| formula | symmetry | theory | remark | highest-frequency Γ mode without LO–TO splitting [cm^-1] |
|---|---|---|---|---|
| Ni₆PdFe₂ | C2/m | MACE-MPA-0 (machine-learned potential) | without LO-TO splitting | 242 |